Q: What does DFT-r2SCAN give for V4WOs (space group Cmmm) (remark: without LO-TO splitting)?
A: The ω$_{max}$(Γ) is 349 cm-1.

Task: estimate the vdW-DF2 result for HfMnO$_{3}$ (space group R$\bar{3}$) (remark: doubtful).
Answer: orientationally averaged effective hole mass (harmonic average) 3.986 m_e

Q: What does BEEF-vdW give for D019 Co$_{3}$W ((10$\bar{1}$0)-plane biaxial strain: +3%)?
A: The magnetic moment per atom is 0.26 μ_B/atom.

Q: What does vdW-DF2 give for NaLaS$_{2}$ (space group R3m) (lattice parameters set to LaInS$_{2}$ values)?
A: The theoretical minimum direct band gap is 2.885 eV.

Q: What does SG4 give for SnTa (space group I4/mmm)?
A: The volume is 22.0 A^3/atom.

Q: What does DFT-PBEsol give for CaLaSe2 (space group P4/mmm)?
A: The lowest zone-centre optic mode frequency (negative when imaginary) is 79.43 cm-1, the phonon-limited in-plane resistivity ρ$_{ab}$ at 300 K is 15.74 μΩ·cm, the phonon resistivity ρ$_{ph}$ parallel to c at T = 300 K is 16.88 μΩ·cm, the total EPC strength λ is 0.208 and the electron mean free path at 300 K is 12.71 nm.

Task: estimate the MS1 result for BaSrPdAg (space group Amm2) (+2% biaxial strain in the (001) plane).
Answer: volume 32.4 A^3/atom

Q: What does AM05 give for Zn$_{2}$PdTa$_{3}$ (space group P4/mmm)?
A: The average DOS within approximately ±0.4 eV of the Fermi level is 0.863 states/eV per atom.